DFT results

| Crystal | System | Functional | Remark | Result |
|---|---|---|---|---|
| clean bixbyite Y2O3(111) | ligand transfer O* + NbCl5 → O-NbCl4* + Cl*, which hands Cl to a top Y atom (originally bonded to 5 O), 1.94 nm² supercell | rev-vdW-DF2//r²SCAN+rVV10 | not checked against measurements | adsorption energy before reaction (negative if bound) -3.64 eV |
| amorphous InGaZnO4 with an O vacancy, quenched at a rate of 270 K/ps | EF at the CBM, referenced to ½O2 | HSE06 (relaxed in HSE06) | a learned potential made the glass; not checked against measurements | standard deviation over samples of the lowest formation energy plus long-range migration barrier (charge +2) 0.20 eV |